| Crystal | System | Theory | Remark | Result |
|---|---|---|---|---|
| second intermediate in the aqueous cleavage of the Ti-N bond of Ti(NH2)3-NHTi(NH2)3 (a cluster model of a nitrogen-rich nitride of Ti) by H2O2 (keeping its O-O bond) | 3 further explicit waters, etchant at 1 mol/L, a path on which the metal first binds the new group; at this point: with the bond whole and a new group other than water on the metal | ωB97M-V/SMD//B3LYP-D4 | - | Ti-N Wiberg bond order (bond to the leaving group) 0.53; intrinsic atomic orbital charge on the central Ti 1.32 e; intrinsic atomic orbital charge on the leaving N -0.93 e |
| first transition state in the aqueous cleavage of the Ti-N bond of Ti(OH)3-NH2 (a cluster model of the oxidised surface of a nitride of Ti) by H2O2 (keeping its O-O bond) | 3 further explicit waters, etchant at 1 mol/L, a path on which the metal first binds the new group; at this point: Ti-O forms | ωB97M-V/SMD//B3LYP-D4 | - | Ti-N Wiberg bond order (bond to the leaving group) 0.35; intrinsic atomic orbital charge on the central Ti 1.39 e; intrinsic atomic orbital charge on the leaving N -0.79 e; Ti-O Wiberg bond order (forming bond) 0.04 |
| first transition state in the aqueous cleavage of the Ti-N bond of Ti(OH)3-NHTi(OH)3 (a cluster model of the oxidised surface of a nitride of Ti) by HO2⁻ (keeping its O-O bond) | 3 further explicit waters, etchant at 1 mol/L, a path on which the metal first binds the new group; at this point: Ti-O forms | ωB97M-V/SMD//B3LYP-D4 | - | Ti-N Wiberg bond order (bond to the leaving group) 0.53; intrinsic atomic orbital charge on the central Ti 1.40 e; intrinsic atomic orbital charge on the leaving N -0.96 e; Ti-O Wiberg bond order (forming bond) 0.04 |
| third transition state in the aqueous cleavage of the Ti-N bond of Ti(OH)3-NHTi(OH)3 (a cluster model of the oxidised surface of a nitride of Ti) by HF2⁻ | 3 further explicit waters, etchant at 1 mol/L, a path on which the metal first binds the new group; at this point: Ti-N breaks | ωB97M-V/SMD//B3LYP-D4 | - | Ti-N Wiberg bond order (bond to the leaving group) 0.06; intrinsic atomic orbital charge on the central Ti 1.50 e; intrinsic atomic orbital charge on the leaving N -0.93 e |
| intermediate in the aqueous cleavage of the Ti-N bond of Ti(OH)3-NH2 (a cluster model of the oxidised surface of a nitride of Ti) by HO2⁻ (keeping its O-O bond) | 3 further explicit waters, etchant at 1 mol/L, a path on which the metal first binds the new group; at this point: with the bond whole and a new group other than water on the metal | ωB97M-V/SMD//B3LYP-D4 | - | Ti-N Wiberg bond order (bond to the leaving group) 0.34; intrinsic atomic orbital charge on the central Ti 1.38 e; intrinsic atomic orbital charge on the leaving N -0.79 e |
| first transition state in the aqueous cleavage of the Ti-N bond of Ti(OH)3-NHTi(OH)3 (a cluster model of the oxidised surface of a nitride of Ti) by F⁻ | 3 further explicit waters, etchant at 1 mol/L, a path on which the metal first binds the new group; at this point: Ti-F forms | ωB97M-V/SMD//B3LYP-D4 | - | Ti-N Wiberg bond order (bond to the leaving group) 0.46; intrinsic atomic orbital charge on the central Ti 1.38 e; intrinsic atomic orbital charge on the leaving N -0.95 e; Ti-F Wiberg bond order (forming bond) 0.16 |
| first transition state in the aqueous cleavage of the Ti-N bond of TiF3-NH2 (a cluster model of the oxidised surface of a nitride of Ti) by F⁻ | 3 further explicit waters, etchant at 1 mol/L, a path on which the metal first binds the new group; at this point: Ti-F forms | ωB97M-V/SMD//B3LYP-D4 | - | Ti-N Wiberg bond order (bond to the leaving group) 0.36; intrinsic atomic orbital charge on the central Ti 1.63 e; intrinsic atomic orbital charge on the leaving N -0.80 e; Ti-F Wiberg bond order (forming bond) 0.08 |
| the intermediate in the aqueous cleavage of the Ti-N bond of Ti(OH)3-NHTi(OH)3 (a cluster model of the oxidised surface of a nitride of Ti) by H2PO4⁻ | 3 further explicit waters, etchant at 1 mol/L, a path on which the metal first binds the new group; at this point: with the bond whole and a new group other than water on the metal | ωB97M-V/SMD//B3LYP-D4 | - | Ti-N Wiberg bond order (bond to the leaving group) 0.47; intrinsic atomic orbital charge on the central Ti 1.40 e; intrinsic atomic orbital charge on the leaving N -0.95 e |
| first transition state in the aqueous cleavage of the Ti-N bond of Ti(OH)3-NHTi(OH)3 (a cluster model of the oxidised surface of a nitride of Ti) by HBr | 3 further explicit waters, etchant at 1 mol/L, its parts already together, a path on which the metal first binds the new group; at this point: Ti-Br forms | ωB97M-V/SMD//B3LYP-D4 | the vibrations don't confirm a saddle | Ti-N Wiberg bond order (bond to the leaving group) 0.63; intrinsic atomic orbital charge on the central Ti 1.53 e; intrinsic atomic orbital charge on the leaving N -0.92 e; Ti-Br Wiberg bond order (forming bond) 0.05 |
| third transition state in the aqueous cleavage of the Ti-N bond of Ti(OH)3-NH2 (a cluster model of the oxidised surface of a nitride of Ti) by H3PO4 | 3 further explicit waters, etchant at 1 mol/L, a path on which the metal first binds the new group; at this point: Ti-N breaks and H transfer | ωB97M-V/SMD//B3LYP-D4 | - | Ti-N Wiberg bond order (bond to the leaving group) 0.08; intrinsic atomic orbital charge on the central Ti 1.48 e; intrinsic atomic orbital charge on the leaving N -0.86 e |
| first transition state in the aqueous cleavage of the Ti-N bond of Ti(OH)3-NHTi(OH)3 (a cluster model of the oxidised surface of a nitride of Ti) by H2PO4⁻ | 3 further explicit waters, etchant at 1 mol/L, a path on which the metal first binds the new group; at this point: Ti-O forms | ωB97M-V/SMD//B3LYP-D4 | - | Ti-N Wiberg bond order (bond to the leaving group) 0.57; intrinsic atomic orbital charge on the central Ti 1.50 e; intrinsic atomic orbital charge on the leaving N -0.95 e; Ti-O Wiberg bond order (forming bond) 0.05 |
| second transition state in the aqueous cleavage of the Ti-N bond of Ti(OH)3-NHTi(OH)3 (a cluster model of the oxidised surface of a nitride of Ti) by NH3 | 3 further explicit waters, etchant at 1 mol/L, a path on which the metal first binds the new group; at this point: Ti-N breaks | ωB97M-V/SMD//B3LYP-D4 | - | Ti-N Wiberg bond order (bond to the leaving group) 0.04; intrinsic atomic orbital charge on the central Ti 1.38 e; intrinsic atomic orbital charge on the leaving N -0.97 e |